Computed values

InGa<sub>2</sub>AlSb<sub>4</sub> (Pmm2) was studied in GGA-PBEsol (remark: without LO-TO splitting), where its highest Γ-point phonon frequency equals 321 1/cm.
Within AM05, NaGa4 (I4/mmm) (remark: without LO-TO splitting) is found to have a highest Γ-point phonon frequency of 257 1/cm.
Within MACE-MPA-0 (machine-learned potential), SrBaRhO<sub>4</sub> (I4mm) (remark: without LO-TO splitting) is found to have a highest Γ-point phonon frequency of 482 1/cm.
Within MACE-MPA-0 (machine-learned potential), BaAl<sub>2</sub>HfO<sub>6</sub> (P4/mmm) (remark: without LO-TO splitting) is found to have a highest Γ-point phonon frequency of 842 1/cm.
Hf<sub>2</sub>CN (P4/mmm) (-2.4% biaxial strain in (001), no Poisson relaxation) was studied in GGA-PBEsol (remark: without LO-TO splitting), where its highest Γ-point phonon frequency equals 616 1/cm.
LaAgO<sub>2</sub> (R-3m) was studied in GGA-PBEsol (remark: without LO-TO splitting), where its highest Γ-point phonon frequency equals 580 1/cm.
NaCuNb<sub>2</sub>O<sub>6</sub> (R3) was studied in MACE-MPA-0 (machine-learned potential) (remark: without LO-TO splitting), where its highest Γ-point phonon frequency equals 818 1/cm.
Within PET-OMAD-S (machine-learned potential), Ta2SiGe (Pmm2) (+1.5% uniaxial strain along [010]) (remark: without LO-TO splitting) is found to have a highest Γ-point phonon frequency of 382 1/cm.
Within GGA-PBEsol, TaIrCo<sub>2</sub> (P4/mmm) (remark: without LO-TO splitting) is found to have a highest Γ-point phonon frequency of 245 1/cm.
Within PET-OMat-S (machine-learned potential), MoCo2Ge (Fm-3m) (remark: without LO-TO splitting) is found to have a highest Γ-point phonon frequency of 190 1/cm.
A 2D form of stannous oxide (SnO) (ε<sub>biax</sub> = +1% in plane) was studied in SevenNet-l3i5 (machine-learned potential) (remark: without LO-TO splitting), where its highest Γ-point phonon frequency equals 392 1/cm.
ScSn<sub>2</sub>TaO<sub>6</sub> (Amm2) was studied in MACE-MPA-0 (machine-learned potential) (remark: without LO-TO splitting), where its highest Γ-point phonon frequency equals 667 1/cm.